Task: estimate the DFT (r2SCAN) result for the (010) surface of RbNTeO3F4 (P-1) (ending in F over F and O).
Answer: outer atoms move out from slab middle (F) -0.08 Å